Simulation summary

Ag2SnTe2S(130) surface (Cc)
functional: DFT (r2SCAN)
surface energy: 0.25 J/m2

YNi2Si (Pnma), (101) surface, no spin
functional: DFT (PBEsol)
surface energy: 1.61 J/m2

ordered ZnSiSb1.9375As0.0625(10-1) surface (C2)
functional: DFT (r2SCAN)
surface energy: 0.76 J/m2

Mo2Co3Si (P63/mmc), (10-11) surface
functional: DFT (r2SCAN)
surface energy: 2.81 J/m2